Calculated properties

PET-OMat-S (machine-learned potential) predicts that ordered Hg0.5Mg0.5Se (space group P3m1) has a volume of 28.9 Å³ per atom.

DFT (LDA) predicts that RbO3Cl (space group R3m) has a shear modulus (Hill average) of 15.97 GPa, a Young's modulus (Hill average) of 40.21 GPa, an elastic constant C11 of 57.20 GPa, an elastic constant C12 of 17.95 GPa and an elastic constant C13 of 19.20 GPa.

DFT-PBEsol gives inverse perovskite Ba3PbO (space group Pm-3m) a longitudinal speed of sound in a polycrystal of 3.393 km/s, a transverse speed of sound in a polycrystal of 2.024 km/s and an elastic Debye temperature of 210.1 K.

DFT-PBE gives Pd3Co3GeSi2 (space group P-6) a density of states within about 0.2 eV of the Fermi level of 0.901 states/eV per atom, a spin polarisation near the Fermi level of -49.42 % and a largest spin moment on one atom of 0.608 μB.

DFT-PBEsol gives Sn2La2O7 (space group Fd-3m) (under biaxial strain of -4.5% in the (001) plane) a hole mass (harmonic mean over directions) of 0.952 m_e, an energy relative to the unstrained cell of 53.69 meV/atom and a mean in-plane stress, positive in tension of -14.01 GPa.

PBE+D3(BJ) predicts that MoWS2Se2 (space group P-6m2) has a bulk modulus of 60 GPa.

DFT-PBEsol gives ordered AlP0.5Sb0.5 (space group P3m1) a calculated band gap of 0.23 eV.

SCAN gives Ti3Zr2HfN6 (space group Cm) a density of states within about 0.4 eV of the Fermi level of 0.364 states/eV per atom.